DFT results

Crystal; Space group; Method; Remark; Result; measured
Cu2SrSi; R-3m; r2SCAN; -; "interband ε2 (0.5 eV) 4.8; interband ε2 (0.75 eV) 8.1; interband ε2 (1 eV) 15; interband ε2 (1.25 eV) 22; interband ε2 (1.5 eV) 15; interband ε2 (2 eV) 15"; -
PuAgLiS3; P21/m; r2SCAN shifted to the HSE06 gap; -; "computed onset above band gap 0.28 eV; onset of direct absorption at 10 per μm 1.36 eV; direct absorption at 589 nm 21 per μm; efficiency of an ideal solar cell 0.5 μm thick by direct absorption 23.7 %"; -
RaLi2P2; I4/mmm; r2SCAN; -; "nearest neighbours (P–P) 2.31 Å; nearest neighbours (Li–P) 2.66 Å; nearest neighbours (Li–Ra) 3.39 Å"; -
BaPdIn; P213; r2SCAN; -; "mean Bader charge (Ba) 1.25 e; mean Bader charge (Pd) -1.16 e; mean Bader charge (In) -0.10 e"; -
C2H6ClCuSe; P21/c; r2SCAN + SOC; -; r2SCAN gap with the coupling 2.88 eV; -
Ca2IrZn3Ge4; P-4m2; r2SCAN; -; "states at the Fermi level per eV per atom of its element (Ca 3d) 0.27; states at the Fermi level per eV per atom of its element (Ir 5d) 0.97; states at the Fermi level per eV per atom of its element (Zn 3d) 0.015; states at the Fermi level per eV per atom of its element (Ge 4s) 0.055; states at the Fermi level per eV per atom of its element (Ge 4p) 0.36"; -
ZrCaRbF7; Cmcm; r2SCAN; -; mean electron mass 16.00 electron masses; -
CeLaGeCl2; P3m1; r2SCAN+rVV10 shifted to the HSE06 gap; -; "refractive index at long wavelengths 3.10; electronic permittivity 9.59; refractive index at 589 nm 2.89; birefringence at long wavelengths 0.460; birefringence at 589 nm 0.668; onset of direct absorption at 1 per μm 1.17 eV"; -
CeBaO3; Imma; HSE06; -; computed band gap 4.12 eV; CeBaO3 (perovskite, Pnma): band gap = 3.2 eV
Cu5Pt6B; Immm; r2SCAN; -; "nearest neighbours (Pt–B) 2.30 Å; nearest neighbours (Pt–Cu) 2.52 Å"; -
Ga2Au2MgLa; P-3m1; r2SCAN; metallic, and in good metals electrons carry most of the heat; "bulk over shear modulus 2.28; longitudinal sound speed 3.91 km/s; transverse sound speed 2.06 km/s; mean sound speed 2.30 km/s; Debye temperature 249 K; minimum lattice thermal conductivity 0.59 W/(m K)"; -
CoSc2Ge2; C2/m; r2SCAN; -; bulk modulus 111 GPa; -
Mo3Ti3Sb2; R32; r2SCAN; -; "field gradient Vzz (Ti) -2.60 ×10²¹ V/m²; field gradient's asymmetry (Ti) 0.15; quadrupole coupling size (Ti) 15.5 MHz; highest NQR line (Ti) 3.32 MHz; field gradient Vzz (Mo) 4.73 ×10²¹ V/m²; field gradient's asymmetry (Mo) 0.38"; -
In3Ag5; Cmmm; r2SCAN; -; "colour CIELAB (L*) 92; colour CIELAB (a*) 0.00; colour CIELAB (b*) 3; colour CIELAB (C*) 3"; -
AgY6S4; Cmcm; r2SCAN; -; bulk modulus 84 GPa; -
AuAgYbSi2; I-4m2; r2SCAN; -; "electrons per atom (filled shells, Au 5d) 9.6; band centre from the Fermi level (filled shells, Au 5d) -5.57 eV; electrons per atom (filled shells, Si 3p) 3.1; band centre from the Fermi level (filled shells, Si 3p) -3.73 eV"; -
In3RhMg12; P4/mmm; r2SCAN; -; "elastic constant (C11) 71.8 GPa; elastic constant (C12) 34.5 GPa; elastic constant (C13) 43.2 GPa; elastic constant (C33) 61.3 GPa; elastic constant (C44) 27.4 GPa; elastic constant (C66) 30.4 GPa"; -
SnRuPr; Pnma; r2SCAN; -; "unscreened plasma energy of free electrons 2.60 eV; least unscreened plasma energy over polarisations 1.91 eV; lowest plasmon 14.67 eV; sunlight absorbed by an opaque piece 48 %; daylight through a 10 nm film 26 %; width of hyperbolic range 0.00 eV"; -
Ga3CsS5; P21/c; HSE06; -; computed band gap 4.01 eV; -
Ta4VGe3; I4/mcm; r2SCAN; -; resistivity times mean free path along worst axis 37.8 ×10⁻¹⁶ Ω m²; -
Fe2OsBr8; C2/m; r2SCAN+U+rVV10; -; energy of formation -0.45 eV per atom; -
Ba3Ir4Ga4; I-43m; r2SCAN; -; "nearest neighbours (Ir–Ga) 2.49 Å; nearest neighbours (Ba–Ga) 3.24 Å"; -
Al2TlRbBr8; R-3; r2SCAN+rVV10; -; "electron mass (in the ab plane) 0.45 m_e; electron mass (along c) 0.72 m_e"; -
V6O7F5; P1; r2SCAN+U; -; "elastic constant (C45) -10.6 GPa; elastic constant (C46) -14.6 GPa; elastic constant (C56) 33.2 GPa"; -